Simulation summary

Crystal, System, Functional, Remark, in-plane IR intensity per cell (x + y) [km/mol]
alpha-cristobalite SiO2 (101) surface carrying 4.9 × 10¹⁴ single silanols/cm², "band of the Si-O stretch of O bonded to Hf and Si (mixed with the Hf-O stretch of O bonded to Hf and Si; one mode per cell) at the reacting site before the step O-HfCl3* + HCOOH → O-HfCl2(O2CH)* + HCl (earlier: HfCl4 binds at O-H and loses Cl as HCl), cell covering 1.6 square nanometres", PBEsol, "not checked against measurements; rough, from few k-points", 240